Calculated properties

formula  space group  theory  result
rhombohedral In2 Mg2 Se5  R3m  r2SCAN+rVV10  ρ 4.66 g/cm³; energy above the lowest-energy combination of other phases 40 meV/atom; cohesive energy per atom 3.49 eV per atom
trigonal N17 Sc18 Sn4  P3̄m1  r2SCAN+rVV10  ρ 4.96 g/cm³; energy above the lowest-energy combination of other phases 20 meV/atom; cohesive energy per atom 6.38 eV per atom; density of states at the Fermi level 0.13 per eV per atom
tetragonal Cu1 Mg1 N4 P1 Si1  I4̄  r²SCAN  ρ 4.19 g/cm³; energy above the lowest-energy combination of other phases 42 meV/atom; cohesive energy per atom 4.96 eV per atom
IrPd6Au2Zn9  Cmmm  r²SCAN  ρ 11.74 g/cm³; energy above the lowest-energy combination of other phases 12 meV/atom; cohesive energy per atom 3.35 eV per atom; density of states at the Fermi level 0.31 per eV per atom
monoclinic Al1 F2 H2 N1  Cc  vdW-DF3-opt2  ρ 2.75 g/cm³
Li4BaZn  Pmmm  r²SCAN  ρ 2.47 g/cm³; energy above the lowest-energy combination of other phases 29 meV/atom; cohesive energy per atom 1.68 eV per atom; density of states at the Fermi level 0.58 per eV per atom
trigonal Al4 C4 Hf1  P3m1  r²SCAN  ρ 5.26 g/cm³; energy above the lowest-energy combination of other phases 96 meV/atom; cohesive energy per atom 6.01 eV per atom; density of states at the Fermi level 0.20 per eV per atom
rhombohedral B3 Hf1 Mg1  R3̄m  r²SCAN  ρ 7.08 g/cm³; energy above the lowest-energy combination of other phases 20 meV/atom; cohesive energy per atom 6.01 eV per atom; density of states at the Fermi level 0.12 per eV per atom
LiMgFeCr2VO8  P-1  r²SCAN  ρ 4.33 g/cm³; cohesive energy per atom 5.41 eV per atom
ScTi2GeN2  P63mc  r²SCAN  ρ 5.39 g/cm³; energy above the lowest-energy combination of other phases 67 meV/atom; cohesive energy per atom 6.02 eV per atom; density of states at the Fermi level 0.43 per eV per atom
Ba2Pd  P-3m1  r²SCAN  ρ 4.52 g/cm³; energy above the lowest-energy combination of other phases -19 meV/atom; cohesive energy per atom 3.18 eV per atom; density of states at the Fermi level 0.46 per eV per atom
monoclinic Ga1 O3 Sc1  C2/m  r²SCAN  ρ 4.59 g/cm³; energy above the lowest-energy combination of other phases 0 meV/atom; cohesive energy per atom 6.05 eV per atom
trigonal Ge2 O9 Sr3 Zr1  P3̄m1  r²SCAN  ρ 5.94 g/cm³; energy above the lowest-energy combination of other phases 34 meV/atom; cohesive energy per atom 5.80 eV per atom
rhombohedral Sc1 Sn1 Te2  R3̄m  r²SCAN  ρ 5.75 g/cm³; energy above the lowest-energy combination of other phases 282 meV/atom; cohesive energy per atom 3.64 eV per atom; density of states at the Fermi level 0.58 per eV per atom
B4As3P  Pmn21  r2SCAN+rVV10  ρ 4.75 g/cm³; energy above the lowest-energy combination of other phases 24 meV/atom; cohesive energy per atom 4.94 eV per atom
orthorhombic ordered Cd₀.₇₅Zn₀.₂₅Te₀.₅Se₀.₅  Pmn2₁  r2SCAN+rVV10  ρ 5.70 g/cm³; energy above the lowest-energy combination of other phases 31 meV/atom; cohesive energy per atom 2.63 eV per atom